Computed values

compound	space group	theory	remark	ΔE_mix vs. P6̄2m Ca₃AuIn₃Ge₂ and P6̄2m Ca₃AuIn₃Si₂ [meV/atom]
Ca3AuIn3SiGe	P-6	optB86b-vdW	doubtful: it includes the strain energy of another functional's geometry	0.129